At the r2SCAN + Landauer transport level, C at the Σ3 (111)[1-10] symmetric tilt grain boundary in bcc Mo (interstitial, 1.45 solute atoms per nm²) (remark: this method missed its lab check on pure metals' clean boundaries; may not be converged) shows a change in specific resistance relative to the clean grain boundary of 0.055 fΩ m², a resistance–area product (RA) of 0.842 fΩ m², a R̄ of 50.5 % and a Landauer conductance per unit area of 0.5995 ×10¹⁵ S/m².